DFT results

According to r2SCAN+rVV10, an InGaP₂(100) (P4̄m2) [zincblende (110)]/ScAl₃N₄(010) (Cm) [wurtzite (11-20)] stack has an interface separation energy of 1.21 J/m^2, a shortest film–substrate distance of 1.77 Å and an interface dipole potential of 1.38 eV.

At the r2SCAN+rVV10 with HSE06 band edges level, Na(110) (Im3̄m)/AlGaN₂(100) (Pmc2₁) [wurtzite (11-20)] (remark: this method failed a lab check: a barrier's change between two metals on one substrate) shows an n-type SBH of 1.53 eV and a p-type SBH of 2.86 eV.

At the DFT-r2SCAN level, As2 Cu1 Ga3 Se2 (space group No. 115) shows a volume per atom of 22.3 A^3/atom.

At the r2SCAN+rVV10 with HSE06 band edges level, MoSeS/Mo₀.₇₅W₀.₂₅S₂ bilayer shows a ΔE_c (top layer relative to the bottom layer) of -0.257 eV.

At the DFT-r2SCAN level, an Al1 Ba1 Ge1(101̄1) slab (space group No. 187) shows a surface energy per unit area of 0.59 J/m^2.

At the r2SCAN+rVV10 level, a BaSiF₆(112̄0) (R3̄m)/BaZnOS(110) (Cmcm) stack shows an interface separation energy of 0.476 J/m^2, a shortest film–substrate distance of 2.09 Å and an interface dipole potential of 0.330 eV.

At the DFT-r2SCAN level, arsenic in copper at 700 K shows a free energy change per solute atom on segregation from the bulk to grain boundaries of -0.600 eV, a lowest site segregation energy ΔE_seg of -0.862 eV and a solute relaxation volume of 5.12 Å3.

According to r2SCAN+rVV10 with HSE06 band edges, P42/mnm Bi2MgO6(100) on I-42d SiO2(001) has a ΔE_v (film relative to the substrate) of 0.218 eV and a ΔE_c (film relative to the substrate) of -6.54 eV.